First-principles data

In1 La2 Ni2 (P4/mbm, #127), (100) surface, 7.5 Å thick film by PBE -> N(E) within ~0.2 eV of EF 0.696 states/eV per atom
ZnIn2 (I4/mcm), (101) surface, 6.3 Å film by PBE -> N(E) within ~0.2 eV of EF 0.518 states/eV per atom
Cr1 Se2 V1 (P-3m1, #164) by PBEsol (remark: not the ground state) -> N(E) within ~0.2 eV of EF 0.994 states/eV per atom, mean carrier speed at the Fermi energy 2.319 10⁵ m/s, DOS spin polarization near EF 39.93 %, max. atomic spin moment ms 2.984 μB
Co2 Ni1 Pd1 (Pmmm, #47), (110) surface, 8.3 Å thick film by PBE -> N(E) within ~0.2 eV of EF 1.190 states/eV per atom, DOS spin polarization near EF -77.00 %, max. atomic spin moment ms 1.866 μB
rock-salt ZrN (Fm-3m) by LDA -> N(E) within ~0.2 eV of EF 0.329 states/eV per atom, mean carrier speed at the Fermi energy 10.40 10⁵ m/s
Co1 Ni2 Si6 (P-3m1, #164), (10-10) surface, 9.8 Å thick film by r2SCAN (remark: doubtful) -> N(E) within ~0.2 eV of EF 0.273 states/eV per atom
Ag2 Au3, slab cut parallel to the (001) plane, approx. thickness: 7 Å, orientation: {110} (parent cubic basis), substitution: Cd for outermost Ag by AM05 -> N(E) within ~0.2 eV of EF 0.428 states/eV per atom
Fe (elemental iron) (Fm-3m, #225), (110) surface, 9.6 Å thick film by PBEsol (remark: doubtful) -> N(E) within ~0.2 eV of EF 1.959 states/eV per atom
body-centered tetragonal indium metal, (001) surface, 11.3 Å thick film by LDA -> N(E) within ~0.2 eV of EF 0.547 states/eV per atom
B20 NiSi (P213), (001) surface, 4.5 Å film by vdW-DF-C09 -> N(E) within ~0.2 eV of EF 0.389 states/eV per atom
VS2 (vanadium(IV) sulfide) (P-3m1, #164) by PBE+D3(BJ) -> N(E) within ~0.2 eV of EF 0.686 states/eV per atom, mean carrier speed at the Fermi energy 3.405 10⁵ m/s
ordered Sn0.5Si0.5, slab cut parallel to the (100) plane, thickness ≈ 11 Å, In substituted for the outermost Si by LDA (remark: doubtful) -> N(E) within ~0.2 eV of EF 0.493 states/eV per atom
ordered In0.25Al0.75As (I4/mmm, #139), (100) surface, 10.7 Å thick film by PBEsol -> N(E) within ~0.2 eV of EF 0.483 states/eV per atom
TaNbN2, (010) film, about 12 Å thick (on the ordered crystal's own axes) by LDA -> N(E) within ~0.2 eV of EF 0.429 states/eV per atom
Co1 Cu1 Si2 (Pmn2_1, #31) by PBE -> N(E) within ~0.2 eV of EF 0.390 states/eV per atom
Ta2NbGe6 (C222) by r2SCAN -> N(E) within ~0.2 eV of EF 0.365 states/eV per atom
Co1 Cu1 (P-6m2, #187), (11-20) surface, 7.4 Å thick film by PBE -> N(E) within ~0.2 eV of EF 1.103 states/eV per atom, DOS spin polarization near EF -69.66 %, max. atomic spin moment ms 1.847 μB
TaNbC2 (R-3m) by PBEsol -> N(E) within ~0.2 eV of EF 0.357 states/eV per atom
AuCuSb2 (P-3m1), (10-10) surface, 7.4 Å film by PBEsol (remark: doubtful) -> N(E) within ~0.2 eV of EF 0.290 states/eV per atom
WSnO4 (Cmmm) by RPBE -> N(E) within ~0.2 eV of EF 0.416 states/eV per atom
Y3Au2 (P4/mbm), (100) surface, 12.1 Å film by LDA -> N(E) within ~0.2 eV of EF 1.153 states/eV per atom
ordered Ba0.2Sr0.8 (R-3m, #166) by r2SCAN -> N(E) within ~0.2 eV of EF 1.312 states/eV per atom
Mo1 N1 Ta1 (P4/nmm, #129), (100) surface, 7.7 Å thick film by PBE -> N(E) within ~0.2 eV of EF 0.639 states/eV per atom
rock-salt titanium(III) nitride, (001) surface, 14.9 Å thick film by PBEsol -> N(E) within ~0.2 eV of EF 0.469 states/eV per atom